With HSE06-D3(BJ)//r2SCAN+rVV10, we obtain for the etch step (*N)3Si(NH2) + HF(g) + HF(g) → (*N)3SiF + HF(g) + NH3(g) (HF replacing NH2, with a second HF as the proton's relay) on a-Si3N4 with 4.3 NH2/nm² and 4.3 NH/nm² (initial d(Si-N) = 1.72, 1.75, 1.77, 1.77 Å at the reacting Si, 1.72 Å bond broken, cell area 1.16 nm²) (remark: not checked against measurements; its edge-sharing tetrahedra may be unusually reactive; one patch of a glass that a learned potential made; one site of one small amorphous model; the surface is metastable, as it has a lower form) a reaction energy from separated reactants to separated products of -0.95 eV, a ΔE (separated reactants → adsorbed products) of -1.85 eV and an energy to remove the two co-adsorbed product molecules to the gas phase of 0.90 eV.
Calculations on a Ga atom (bonded to 5 O; to 4 O without the defect; 3.44 Å from the defect) at interstitial H (charge -1; as H on metal; nearest metals Ga at 1.5 Å, Ga at 2.5 Å, Ga at 2.8 Å, Ga at 3.0 Å and Ga at 3.2 Å) in amorphous Ga2O3 with r²SCAN (remark: not checked against measurements; a learned potential made the glass; usually not the lowest form at this charge; includes a lasting rearrangement of the glass; without the cell's charged background, about 0.2 eV higher per unit of positive charge; with the core hole its sign may differ) yield a Ga 1s XPS binding energy shift (initial-state approximation) referenced to the mean of all Ga sites in the defect-free film of -0.42 eV and an initial-state contribution to the Ga 1s binding energy shift, referenced to the same atom with no defect present of -0.64 eV.
With rev-vdW-DF2, we obtain for TaF5 adsorbed on the Si-terminated TaSi2(10-12) surface pre-covered by 13.8 H nm⁻² (1.53 nm² surface supercell) a net Bader charge of the adsorbate of -0.17 e, an adsorbate-induced work function change of 0.48 eV and a largest harmonic frequency of the adsorbed species of 680 cm⁻¹.
With DD-PBE0 on HSE06 geometries, we obtain for P on Si's site next to P on Si's site in HfSiO4 [I41/amd] (charge -1, spin 1/2, about C1 symmetry, nucleus: O with 1 P at 1.72 Å and 2 Hf at 2.11 to 2.12 Å, 1.72 Å from the atom with the most spin, the higher in isotropic coupling's size of 2 such) (remark: this charge is never the stable one) a ¹⁷O Fermi contact term of -105 MHz, an anisotropic part b of the ¹⁷O hyperfine interaction (A∥ = a_iso + 2b) of -17.4 MHz, a ¹⁷O C_Q of -3.87 MHz and a N↑ − N↓ in the atom's Voronoi cell of 0.115 electrons.
Calculations on Mn_i diffusion in α-aluminum oxide [No. 167] (path: the lowest for long-range travel within one plane, charge +1) with GGA-PBEsol (remark: a change of spin could lower the barrier; not checked against measurements) yield an E_m of 2.87 eV.
Calculations on the aqueous [Cu(C3H5O3)(H2O)4]⁺/[Cu(C3H5O3)(H2O)2] couple (one e⁻ consumed, 2 H2O released) (ligand, in any protonation state: L-lactate) with ωB97M-V/C-PCM//B3LYP-D4 with no outer waters and a literature proton hydration energy (remark: the same calculation in ωB97M-V/SMD missed its lab check) yield a standard-state reduction potential referenced to SHE of 0.68 V.
Calculations on an unsupported 0.21-nm-thick nanosheet with (100) faces, made of dimolybdenum nitride [No. 141] (1-atom-thick layer) with RPBE on rescaled r2SCAN geometries yield a g(E_F), electronic density of states per atom at the Fermi level of 1.32 states/(eV atom).
With HSE06 ΔSCF on r2SCAN+rVV10 geometries, we obtain for a Zr atom (bonded to 4 O, and to O of the surface) of intact adsorbed Zr(OEt)4 on (101) face of alpha-cristobalite SiO2 carrying 4.9 hydroxyls per square nanometre as single silanols (θ = 0.61 nm⁻²) (remark: its lab check passed, but had no case like this; its calibration, in a metal, may not carry over; less sure for a transition metal in a compound) a binding energy E_b of the zirconium 3d5/2 level with respect to the vacuum level of the surface without adsorbates (calibrated to one measured line) of 187.06 eV.